r2SCAN+rVV10 run on amorphous Ge49Te32Se19 (remark: a learned potential made the glass) finished: harmonic lattice specific heat C_V at 500 K = 0.269 J/g·K, harmonic lattice specific heat C_V at 600 K = 0.270 J/g·K
r2SCAN+rVV10 run on melt-quenched amorphous Si10.7Sr9.9Al8.8Zr8.8O61.9 (remark: a learned potential made the glass) finished: harmonic lattice specific heat C_V at 100 K = 0.224 J/g·K, harmonic lattice specific heat C_V at 150 K = 0.334 J/g·K, harmonic lattice specific heat C_V at 200 K = 0.421 J/g·K, harmonic lattice specific heat C_V at 250 K = 0.490 J/g·K, harmonic lattice specific heat C_V at 300 K = 0.544 J/g·K, harmonic lattice specific heat C_V at 400 K = 0.618 J/g·K
r2SCAN meta-GGA run on amorphous cobalt-tungsten-phosphorus (80 at.% Co, 8 at.% W and 12 at.% P) (remark: a learned potential made the glass; some cells are partly ordered) finished: harmonic lattice specific heat C_V at 500 K = 0.368 J/g·K, harmonic lattice specific heat C_V at 600 K = 0.372 J/g·K
r2SCAN+rVV10 run on melt-quenched amorphous Zr26.1Si5.2Sr3.1O65.6 (remark: a learned potential made the glass) finished: harmonic lattice specific heat C_V at 500 K = 0.571 J/g·K, harmonic lattice specific heat C_V at 600 K = 0.592 J/g·K
r2SCAN+rVV10 run on melt-quenched amorphous SiN1.083 (2.686 g/cc) (remark: a learned potential made the glass) finished: harmonic lattice specific heat C_V at 500 K = 0.958 J/g·K, harmonic lattice specific heat C_V at 600 K = 1.02 J/g·K
r2SCAN+rVV10 run on melt-quenched amorphous In25Sn9.6W2.2O63.2 (remark: a learned potential made the glass) finished: harmonic lattice specific heat C_V at 500 K = 0.415 J/g·K, harmonic lattice specific heat C_V at 600 K = 0.428 J/g·K
r2SCAN+rVV10 run on melt-quenched amorphous Zr15.8Al9.7Ta8.1O66.4 (remark: a learned potential made the glass) finished: harmonic lattice specific heat C_V at 500 K = 0.515 J/g·K, harmonic lattice specific heat C_V at 600 K = 0.535 J/g·K
r2SCAN+rVV10 run on melt-quenched amorphous silicon-nitrogen-oxygen-hydrogen (64 at.% Si, 21 at.% N, 7 at.% O and 8 at.% H, 2.140 g/cc) (remark: a learned potential made the glass) finished: harmonic lattice specific heat C_V at 500 K = 0.936 J/g·K, harmonic lattice specific heat C_V at 600 K = 0.981 J/g·K
r2SCAN meta-GGA run on amorphous Ni62Zr25Si13 (remark: a learned potential made the glass) finished: harmonic lattice specific heat C_V at 100 K = 0.227 J/g·K, harmonic lattice specific heat C_V at 150 K = 0.298 J/g·K, harmonic lattice specific heat C_V at 200 K = 0.334 J/g·K, harmonic lattice specific heat C_V at 250 K = 0.354 J/g·K, harmonic lattice specific heat C_V at 300 K = 0.366 J/g·K, harmonic lattice specific heat C_V at 400 K = 0.379 J/g·K
r2SCAN+rVV10 run on melt-quenched amorphous germanium-tellurium-selenium (28 at.% Ge, 60 at.% Te and 12 at.% Se) (remark: a learned potential made the glass) finished: harmonic lattice specific heat C_V at 100 K = 0.182 J/g·K, harmonic lattice specific heat C_V at 150 K = 0.206 J/g·K, harmonic lattice specific heat C_V at 200 K = 0.217 J/g·K, harmonic lattice specific heat C_V at 250 K = 0.223 J/g·K, harmonic lattice specific heat C_V at 300 K = 0.226 J/g·K, harmonic lattice specific heat C_V at 400 K = 0.230 J/g·K
r2SCAN meta-GGA run on amorphous cobalt-iron-silicon-boron (35 at.% Co, 27 at.% Fe, 14 at.% Si and 24 at.% B) (remark: a learned potential made the glass) finished: harmonic lattice specific heat C_V at 100 K = 0.228 J/g·K, harmonic lattice specific heat C_V at 150 K = 0.338 J/g·K, harmonic lattice specific heat C_V at 200 K = 0.410 J/g·K, harmonic lattice specific heat C_V at 250 K = 0.458 J/g·K, harmonic lattice specific heat C_V at 300 K = 0.490 J/g·K, harmonic lattice specific heat C_V at 400 K = 0.529 J/g·K
r2SCAN+rVV10 run on melt-quenched amorphous Al17.6Si11.7Y9.8O53.6N7.3 (remark: a learned potential made the glass) finished: harmonic lattice specific heat C_V at 100 K = 0.213 J/g·K, harmonic lattice specific heat C_V at 150 K = 0.346 J/g·K, harmonic lattice specific heat C_V at 200 K = 0.458 J/g·K, harmonic lattice specific heat C_V at 250 K = 0.549 J/g·K, harmonic lattice specific heat C_V at 300 K = 0.621 J/g·K, harmonic lattice specific heat C_V at 400 K = 0.723 J/g·K
r2SCAN+rVV10 run on amorphous (La2O3)0.455(SiO2)0.299(HfO2)0.209(Ta2O5)0.037 (remark: a learned potential made the glass) finished: harmonic lattice specific heat C_V at 500 K = 0.400 J/g·K, harmonic lattice specific heat C_V at 600 K = 0.413 J/g·K
r2SCAN+rVV10 run on amorphous C62B38 at 3.042 g/cm³ (remark: a learned potential made the glass; the glass is under strong stress) finished: harmonic lattice specific heat C_V at 100 K = 0.0897 J/g·K, harmonic lattice specific heat C_V at 150 K = 0.238 J/g·K, harmonic lattice specific heat C_V at 200 K = 0.423 J/g·K, harmonic lattice specific heat C_V at 250 K = 0.619 J/g·K, harmonic lattice specific heat C_V at 300 K = 0.809 J/g·K, harmonic lattice specific heat C_V at 400 K = 1.14 J/g·K
r2SCAN+rVV10 run on amorphous In92Sn8 oxide (remark: a learned potential made the glass) finished: harmonic lattice specific heat C_V at 100 K = 0.163 J/g·K, harmonic lattice specific heat C_V at 150 K = 0.237 J/g·K, harmonic lattice specific heat C_V at 200 K = 0.292 J/g·K, harmonic lattice specific heat C_V at 250 K = 0.332 J/g·K, harmonic lattice specific heat C_V at 300 K = 0.360 J/g·K, harmonic lattice specific heat C_V at 400 K = 0.395 J/g·K
r2SCAN+rVV10 run on melt-quenched amorphous arsenic-antimony-tellurium-selenium (30 at.% As, 24 at.% Sb, 26 at.% Te and 20 at.% Se) (remark: a learned potential made the glass) finished: harmonic lattice specific heat C_V at 100 K = 0.191 J/g·K, harmonic lattice specific heat C_V at 150 K = 0.218 J/g·K, harmonic lattice specific heat C_V at 200 K = 0.230 J/g·K, harmonic lattice specific heat C_V at 250 K = 0.236 J/g·K, harmonic lattice specific heat C_V at 300 K = 0.239 J/g·K, harmonic lattice specific heat C_V at 400 K = 0.243 J/g·K
r2SCAN+rVV10 run on amorphous Si78Zr22 oxynitride with 55% N (remark: a learned potential made the glass) finished: harmonic lattice specific heat C_V at 100 K = 0.183 J/g·K, harmonic lattice specific heat C_V at 150 K = 0.309 J/g·K, harmonic lattice specific heat C_V at 200 K = 0.420 J/g·K, harmonic lattice specific heat C_V at 250 K = 0.514 J/g·K, harmonic lattice specific heat C_V at 300 K = 0.592 J/g·K, harmonic lattice specific heat C_V at 400 K = 0.707 J/g·K
r2SCAN+rVV10 run on amorphous C86Si14 at 2.737 g/cm³ (remark: a learned potential made the glass) finished: harmonic lattice specific heat C_V at 100 K = 0.138 J/g·K, harmonic lattice specific heat C_V at 150 K = 0.288 J/g·K, harmonic lattice specific heat C_V at 200 K = 0.446 J/g·K, harmonic lattice specific heat C_V at 250 K = 0.597 J/g·K, harmonic lattice specific heat C_V at 300 K = 0.736 J/g·K, harmonic lattice specific heat C_V at 400 K = 0.967 J/g·K
r2SCAN+rVV10 run on melt-quenched amorphous Al18.6Ba15B10.6O49.6N6.1 (remark: a learned potential made the glass) finished: harmonic lattice specific heat C_V at 500 K = 0.582 J/g·K, harmonic lattice specific heat C_V at 600 K = 0.611 J/g·K
r2SCAN+rVV10 run on melt-quenched amorphous Si21.4Al14.3O64.3 (remark: a learned potential made the glass) finished: harmonic lattice specific heat C_V at 500 K = 0.986 J/g·K, harmonic lattice specific heat C_V at 600 K = 1.05 J/g·K
r2SCAN+rVV10 run on amorphous Zn80Ga20 oxide (remark: a learned potential made the glass) finished: harmonic lattice specific heat C_V at 100 K = 0.236 J/g·K, harmonic lattice specific heat C_V at 150 K = 0.332 J/g·K, harmonic lattice specific heat C_V at 200 K = 0.404 J/g·K, harmonic lattice specific heat C_V at 250 K = 0.457 J/g·K, harmonic lattice specific heat C_V at 300 K = 0.495 J/g·K, harmonic lattice specific heat C_V at 400 K = 0.542 J/g·K
r2SCAN+rVV10 run on melt-quenched amorphous C:H (28 at.% H, 2.044 g/cc) (remark: a learned potential made the glass) finished: harmonic lattice specific heat C_V at 500 K = 1.50 J/g·K, harmonic lattice specific heat C_V at 600 K = 1.72 J/g·K
r2SCAN+rVV10 run on melt-quenched amorphous Al13.7Hf12.3Ta8.2O65.8 (remark: a learned potential made the glass) finished: harmonic lattice specific heat C_V at 500 K = 0.424 J/g·K, harmonic lattice specific heat C_V at 600 K = 0.442 J/g·K
r2SCAN+rVV10 run on melt-quenched amorphous Si36.2B6.4O8.6N48.8 (remark: a learned potential made the glass) finished: harmonic lattice specific heat C_V at 500 K = 0.988 J/g·K, harmonic lattice specific heat C_V at 600 K = 1.07 J/g·K